{"formula": "HfZrC2", "sg": "P4/mmm", "xc": "GGA-PBE", "density of states within about 0.4 eV of the Fermi level [states/eV per atom]": 0.151}
{"formula": "orthorhombic SnGeSi", "sg": "Pmm2, orthorhombic", "case": "+1.5% uniaxial strain parallel to [001]", "xc": "r²SCAN", "density of states within about 0.4 eV of the Fermi level [states/eV per atom]": 0.077, "energy relative to the unstrained cell [meV/atom]": 1.513, "uniaxial stress, positive in tension [GPa]": 1.280}